DFT results

Calculations on the (010) surface of wurtz-stannite Ag2HgGeS4 in Pmn21 (slab: large) with the study of adsorption in HSE06 (starting from r2SCAN's structures) yield a HSE06 adsorption energy of CO of -0.22 eV.
Calculations on NbW in Cmmm, no. 65 with r2SCAN+rVV10 yield an E_form of -0.04 eV/atom.
With a hydrogen-like model (on r2SCAN's band mass), we obtain for a substitutional Sn impurity at the In site in AgIn5S8 in F-43m, no. 216 (remark: a hydrogen-like estimate) a position of the defect's donor level below E_CBM of 0.01 eV and a deepest defect energy level (above the VBM or below the CBM, whichever is closer) of 0.01 eV.
With DFT (r2SCAN), we obtain for a (130)-oriented AlN2Zr4 surface in Cmcm, no. 63 an E_surf of 1.70 J/m2.
Calculations on CuMg2Zn in Cmcm, no. 63 with DFT (r2SCAN) yield a magnetic moment per atom of 0.00 μB per atom.
With hybrid DFT (HSE06), we obtain for silver metagermanate in P2_12_12_1, no. 19 a first-stage gravimetric O2 release capacity of 4.8 %.
Calculations on TiTa5 in P21/m with DFT (r2SCAN) yield a bulk modulus K of 186 GPa.
With DFT (r2SCAN), we obtain for La3Mg4Sn4 in Immm, no. 71 a shear modulus of 27 GPa and a Young's modulus of 69 GPa.
With DFT (r2SCAN), we obtain for As2Li3Pt3 in I2_13, no. 199 a magnetic moment per atom of 0.00 μB per atom.
Calculations on I-copper(I) tetrathiomolybdate with r2SCAN+rVV10 yield a bulk modulus K of 33 GPa.
With DFT (r2SCAN), we obtain for AsCuGa2S2 in I-4m2, no. 119 an E_form of -0.59 eV/atom.
With DFT (r2SCAN), we obtain for a (10-11)-oriented GaNi3Sn2 surface in P6/mmm, no. 191 (non-spin-polarized) a work function of 4.56 eV.
Calculations on Sm3ScO6 in R-3 with hybrid DFT (HSE06) (remark: 4f levels left out) yield a theoretical electronic band gap of 5.89 eV.
Calculations on Al5CoGd in P4/mmm, no. 123 with r2SCAN+rVV10 yield an E_form of -0.43 eV/atom.
Calculations on orthorhombic ZnGeN2 in Pna21 with hybrid DFT (HSE06) yield an electron complexity factor (HSE06) of 1, an effective mass m* of electrons along the axis of smallest mass from the HSE06 hybrid functional of 0.21 m₀, a HSE06 electron effective mass along the heaviest direction of 0.24 m₀, a minimum same-k energy spacing from the lowest conduction band to the next near the conduction band minimum in HSE06 of 2.48 eV, an assured electron complexity factor (HSE06) of 1 and an assured electron DOS mass mde calculated with the HSE06 hybrid functional of 0.22 m₀.
Calculations on Hf3MnN in Cmcm, no. 63 with DFT (r2SCAN) yield a max. atomic moment of 3.44 μ_B, a magnetisation μ0M of 0.00 T, an absolute DOS spin polarization at EF of 0.00 % and a FM stabilisation energy against the most favourable competing order of -55 meV per magnetic atom.